Simulation summary

Task: estimate the hybrid DFT (HSE06) result for a neutral barium monovacancy (V(Ba)) (12-fold site) in trigonal Ba6RhSb2 (space group P31m, no. 157) (27 atoms per supercell).
Answer: density of states N(E) averaged over approximately E_F ± 0.4 eV 0.601 states/eV per atom

Task: estimate the DFT (PBEsol) result for an iron substitutional on manganese (Fe(Mn)) in A-site-ordered perovskite CaCu3Mn4O12 (12.5% Fe substitution) (remark: doubtful: the cell isn't fully relaxed).
Answer: density of states N(E) averaged over approximately E_F ± 0.4 eV 0.273 states/eV per atom, spin polarization P close to the Fermi level -14.80 %, total spin moment per cell 17.22 μB and maximum local spin moment 2.271 μB

Task: estimate the DFT (r2SCAN) result for a lead substitutional on antimony (Pb(Sb)) in tetragonal ordered SrPd2P1.5Sb0.5 (space group P-4m2, no. 115) (1 out of 4).
Answer: density of states N(E) averaged over approximately E_F ± 0.4 eV 0.479 states/eV per atom

Q: What does SCAN give for HfTiMo2N2 (space group Pm)?
A: The density of states N(E) averaged over approximately E_F ± 0.4 eV is 0.433 states/eV per atom.